First-principles data

compound; space group; theory; result
AgSbS2 (silver antimony sulfide); #43; DFT-r2SCAN; "nearest-neighbour Sb–S distance 2.48 angstrom; nearest-neighbour Ag–S distance 2.62 angstrom"
Al4AuGa3Sr2; #115; DFT-r2SCAN; "elastic constant C11 104 GPa; elastic constant C12 41.9 GPa; elastic constant C13 43.6 GPa; elastic constant C33 123 GPa; elastic constant C44 36.2 GPa; elastic constant C66 37.8 GPa"
Sr4AuIn3; P4/mmm; DFT-r2SCAN; "nearest-neighbour Sr–Au distance 3.35 angstrom; nearest-neighbour Sr–In distance 3.48 angstrom"
Na3Cr4F12; R-3; r²SCAN+U shifted to the HSE06 gap; "n⊥c (λ = 589 nm) 1.90; c-axis refractive index at 589 nm 1.89"
Au2ScZr; #123; DFT-r2SCAN; "nearest-neighbour Sc–Au distance 2.87 angstrom; nearest-neighbour Zr–Au distance 3.03 angstrom"
AlLa3Ni3; #63; DFT-r2SCAN; "average Bader charge of La 1.11 e; average Bader charge of Ni -1.32 e; average Bader charge of Al 0.63 e"
AlGaIr2Ni2Ti2; #115; DFT-r2SCAN; bulk modulus B0 214 GPa
C2NO2Y6; #12; DFT-r2SCAN; "elastic constant C11 255 GPa; elastic constant C12 63.5 GPa; elastic constant C13 61.5 GPa; elastic constant C22 248 GPa; elastic constant C23 55.1 GPa; elastic constant C33 228 GPa"
AlAs2Ni5; #71; DFT-r2SCAN; "real part ε1 of the complex permittivity for 633 nm light -8.0; imaginary part of the dielectric constant at a wavelength of 633 nm 16"
I6NaTl5; #12; r²SCAN+rVV10; atomic volume 40.4 Å3/atom
La3LiMnO8Sr; #38; r²SCAN+U; formation energy per atom -3.20 eV/atom
LiSi; I41/a; DFT-r2SCAN; "average Bader charge of Li 0.86 e; average Bader charge of Si -0.86 e"
Fr2TlNbO4; I-4; DFT-r2SCAN; "per-atom electron population of the occupied Tl(6s) states 1.8; Tl 6s-band center vs. VBM (occupied states) -3.34 eV; per-atom electron population of the occupied Tl(6p) states 0.6; Tl 6p-band center vs. VBM (occupied states) -2.80 eV; per-atom electron population of the occupied Nb(4d) states 2.8; Nb 4d-band center vs. VBM (occupied states) -2.84 eV"
Ba2O6WY; #12; r²SCAN+U; "conduction-band density-of-states effective mass 1.9 m₀; conduction-band effective DOS at 300 K 6.3e+19 cm⁻³; spacing of the two lowest conduction bands in the spin channel of the CBM 0.11 eV; hole effective mass mp* 4.2 m₀; hole DOS mass mdh 7.1 m₀; effective DOS Nv (T = 300 K) 4.7e+20 cm⁻³"
C2Hf4SnZn; #187; DFT-r2SCAN; atomic volume 16.8 Å3/atom
Al3C3Ti4V2; #15; DFT-r2SCAN; DOS(EF) 0.45 per eV per atom